DFT results

NpP (neptunium phosphide) [No. 187]; SevenNet-0 (machine-learned potential); frequency of the lowest Γ-point optical mode (negative values denote imaginary frequencies): 202.3 1/cm
KPuCO₅ [No. 194]; mBEEF (remark: doubtful: it includes the strain energy of another functional's geometry); enthalpy of formation: -2.53 eV atom⁻¹
TiMn₂Te₆ (titanium manganese telluride) [No. 12], +4.5% [010]/[001] shear strain; TM; magnetic moment per atom: 0.57 μB per atom
Ti₃Co₂NiSi₃ (titanium cobalt nickel silicide) [No. 8]; PET-OMat-S (machine-learned potential); enthalpy of formation: -0.38 eV atom⁻¹
Al₇P₂As₃Sb₂ [No. 8]; DFT-PBEsol; reciprocal of the direction-averaged inverse hole effective mass: 0.303 m0
Pt-Co compound PtCo₅ [No. 189]; r2SCAN+rVV10; V/N: 11.4 Å³ per atom
Ti₃CrTe₆ (titanium chromium telluride) [No. 148]; PET-OMat-S (machine-learned potential); V/N: 24.8 Å³ per atom
CdZnSnO4 [P2/m]; DFT-HSE06; theoretical electronic band gap: 2.39 eV
Cd₅Hg₂STe₆ [No. 8], -2.4% (001) biaxial strain; DFT-HSE06; V/N: 33.1 Å³ per atom
WV2MoSe8 [Cm]; r2SCAN+D3(BJ); lattice parameter a: 12.83 Å; lattice constant b: 3.308 Å; lattice parameter c: 11.46 Å; ρ_calc: 7.003 g/cm3; average nearest-neighbor distance ⟨d_NN⟩: 2.479 Å; conventional unit-cell parameter β: 98.73 deg
TaMoW6 [Cmmm]; TM; theoretical electronic band gap: 0.00 eV
CrRu₂ZnN (chromium ruthenium zinc nitride) [No. 123]; PBEsol+DMFT; theoretical electronic band gap: 0.00 eV